DFT results

| formula | symmetry | system | method | remark | result |
|---|---|---|---|---|---|
| pristine Al(111) | - | N atom (bonded to 2 C and Hf, and to Al of the surface) of intact adsorbed HfCp(NMe2)3, adsorbed at a surface density of 0.91 × 10¹⁴ per cm² | r2SCAN on r2SCAN+rVV10 geometries | - | ground-state Bader charge of N -1.43 e |
| hydroxyl-terminated hexagonal La<sub>2</sub>O<sub>3</sub>(0001) with a surface OH density of 10.0 nm⁻² | - | N atom (in C6H18N3Ta; bonded to 2 C and Ta; N-C 1.44 Å, N-Ta 2.08 Å; one of 2 alike) of the adsorbed product of the step O-H* + O-Ta(NMe2)4* → (O)2Ta(NMe2)3* + HNMe2 (earlier: Ta(NMe2)5 binds at O-H and loses NMe2 as HNMe2), adsorbed at a surface density of 0.83 × 10¹⁴ per cm² | r2SCAN on r2SCAN+rVV10 geometries | one of several forms of this termination; the surface is metastable, as it has a lower form; the product may have lower forms | ground-state Bader charge of N -1.26 e; full span of initial-state N 1s XPS shifts within the set of like atoms (highest − lowest) 0.07 eV |
| Mo2C | Pbcn | N trapped at a vacancy of C, N next to 6 Mo | r2SCAN | - | Bader charge on N -1.54 e; N Bader volume 8.7 Å^3 |
| (001)-oriented monoclinic ZrO<sub>2</sub> after surface hydroxylation (7.5 × 10¹⁴ OH/cm² in bridging sites) | - | N atom (in C9H17N2Zr; bonded to 2 C and Zr, and to Zr of the surface) of the adsorbed product of the step O-H* + ZrCp(NMe2)3 → O-Zr(C5H5)(NMe2)2* + HNMe2, adsorbed at a surface density of 0.93 × 10¹⁴ per cm² | r2SCAN on r2SCAN+rVV10 geometries | the product may have lower forms | ground-state Bader charge of N -1.28 e; Bader atomic charge q(N) in the core-hole final state, hole charge counted -1.21 e; Bader electron gain ΔN of the adsorbate in response to core ionization (overestimates the transferred charge) 0.22 |
| TiN(111), with a full layer of O in the places of the next N, and H on one O in three | - | N atom (in C8H27HfN4; bonded to H, 2 C and Hf; donating an H bond to O; one of 3 alike) of reacted Hf(NMe2)4 (turned into C8H27HfN4 (with H3 from the slab, on O)), coverage 0.62 per nm² | r2SCAN on r2SCAN+rVV10 geometries | an idealized termination; other products may be lower; the hole is probably overscreened in this small cell | Bader atomic charge q(N) in the core-hole final state, hole charge counted -1.22 e; Bader electron gain ΔN of the adsorbate in response to core ionization (overestimates the transferred charge) 0.51 |
| Ru(0001), with a full layer of H in fcc hollows | - | N atom (in C16H41HfN4, which has no bond to the surface; bonded to 2 C and Hf; one of 3 alike) of reacted Hf(NEt2)4 (turned into C16H41HfN4 (with H from the slab, with no bond to the surface)), coverage 0.63 per nm² | r2SCAN on r2SCAN+rVV10 geometries | other products may be lower | ground-state Bader charge of N -1.28 e; full span of initial-state N 1s XPS shifts within the set of like atoms (highest − lowest) 0.36 eV |
| β-Si<sub>3</sub>N<sub>4</sub>(0001) (6.0 NH<sub>2</sub>/nm², 6.0 NH/nm²) | - | N atom (in C6H18N3Si; bonded to 2 C and Si; one of 3 alike) of the adsorbed product of the step N-H* + SiH(NMe2)3 → N-Si(NMe2)3* + H2, adsorbed at a surface density of 0.67 × 10¹⁴ per cm² | r2SCAN on r2SCAN+rVV10 geometries | the product may have lower forms | ground-state Bader charge of N -1.54 e; Bader atomic charge q(N) in the core-hole final state, hole charge counted -1.32 e; Bader electron gain ΔN of the adsorbate in response to core ionization (overestimates the transferred charge) 0.11; full span of initial-state N 1s XPS shifts within the set of like atoms (highest − lowest) 0.25 eV |
| hydroxylated (-111) surface of monoclinic HfO<sub>2</sub> (2.3 terminal OH/nm², 2.3 bridging OH/nm², 2.3 H<sub>2</sub>O/nm²) | - | N atom (bonded to 2 C and Hf; N-C 1.44 to 1.46 Å, N-Hf 2.04 Å) of intact adsorbed Hf(NMe2)4, adsorbed at a surface density of 0.76 × 10¹⁴ per cm² | r2SCAN on r2SCAN+rVV10 geometries | at best metastable, as a reacted form is lower; a bond of the surface opens | ground-state Bader charge of N -1.30 e; Bader atomic charge q(N) in the core-hole final state, hole charge counted -1.20 e; Bader electron gain ΔN of the adsorbate in response to core ionization (overestimates the transferred charge) 0.11 |
| bare Ge(100) in the p(2×2) buckled-dimer reconstruction | - | N atom (bonded to H, N and C) of intact adsorbed benzotriazole, adsorbed at a surface density of 0.78 × 10¹⁴ per cm² | r2SCAN on r2SCAN+rVV10 geometries | - | ground-state Bader charge of N -0.85 e |
| wurtzite GaN | - | Al–F defect pair (Al<sub>Ga</sub>–F<sub>N</sub>), charge state 0 | r2SCAN | - | Bader effective charge of an individual N atom at a distance of 2.0 Å from the defect center -1.80 e; Bader effective charge of an individual N atom at a distance of 2.2 Å from the defect center -1.82 e; Bader effective charge of an individual N atom at a distance of 2.4 Å from the defect center -1.83 e; Bader effective charge of an individual Ga atom at a distance of 2.8 Å from the defect center 1.62 e; Bader charge on a single Ga atom at 2.9 Å from the defect centre, the lower of 2 distinct values there 1.23 e; partial charge q from Bader analysis of one Ga atom 2.9 Å away from the defect center, the higher in signed value of 2 types there 1.62 e |
| bare Cu(111) | - | N atom (bonded to 2 C and Zr; N-C 1.45 to 1.46 Å, N-Zr 2.08 Å) of intact adsorbed Zr(NEtMe)4, coverage 0.67 per nm² | r2SCAN on r2SCAN+rVV10 geometries | the hole is probably overscreened in this small cell; a charge-transfer final state, so the main line may lie higher | Bader atomic charge q(N) in the core-hole final state, hole charge counted -1.19 e; Bader electron gain ΔN of the adsorbate in response to core ionization (overestimates the transferred charge) 0.53 |
| bare Si0.5Ge0.5(100), with buckled dimers (p(2×2)) | - | N atom (in C6H18N3Sn; bonded to 2 C and Sn, and to Si of the surface) of reacted Sn(NMe2)4 (split into C6H18N3Sn (on Ge and Si) and C2H6N (on Si)), coverage 0.82 per nm² | r2SCAN on r2SCAN+rVV10 geometries | one random arrangement of the alloy; other products may be lower | ground-state Bader charge of N -1.46 e; Bader atomic charge q(N) in the core-hole final state, hole charge counted -1.32 e; Bader electron gain ΔN of the adsorbate in response to core ionization (overestimates the transferred charge) 0.29 |